{"compound": "WMoRh2O10", "space_group": "Pmm2", "method": "r2SCAN meta-GGA", "remark": "doubtful: the cell and its end members may not have kept one structure", "energy of mixing from RhMoO5 and RhWO5 in the Pmma structure [meV/atom]": -0.703}